Calculated properties

| compound | symmetry | functional | result |
|---|---|---|---|
| Cs2Er2PuS6 | C2/m, monoclinic | r2SCAN+rVV10 | b-axis hole effective mass 1.4 m0; mh* along a 1.6 m0 |
| Y5Ga2Sb | I4/mcm | DFT-r2SCAN | 5s orbital population per Sb atom (occupied states) 1.5; antimony 5s band centre (filled states only, Fermi level at zero) -9.99 eV; 5p orbital population per Sb atom (occupied states) 3.9; antimony 5p band centre (filled states only, Fermi level at zero) -3.27 eV |
| Ca2NiPd3Ge4 | P-4m2 | DFT-r2SCAN | bulk modulus K 100 GPa |
| Sc2ZrAgO | P4/mmm | DFT-r2SCAN | interband ε2 averaged over 800–2500 nm 24 |
| MnO11P4 | P2_1/c, monoclinic | DFT-HSE06 | calculated Eg (direct) 5.31 eV |
| HfPd2Zn | P4/mmm | DFT-r2SCAN | ε″ (interband, 3 eV) 8.2; ε″ (interband, 5 eV) 11 |
| CaF6Ge2 | C2/c, monoclinic | r2SCAN with spin–orbit coupling | r2SCAN band gap with spin-orbit coupling 4.73 eV |
| Ba3CdGe2O8 | P-3m1 | DFT-HSE06 | calculated Eg (direct) 5.04 eV; calculated electronic band gap Eg with SOC included 4.85 eV |